Calculated properties

We ran HISS on CdCa3 (Pm-3m) and found that its density of states within about 0.2 eV of the Fermi energy is 0.719 states/eV per atom.